DFT results

crystal, space group, functional, formation energy [eV atom⁻¹]
La4SiTe3, I4/mmm, r2SCAN+rVV10, -1.62
Ca2ZnIrO6, #14, r2SCAN, -2.02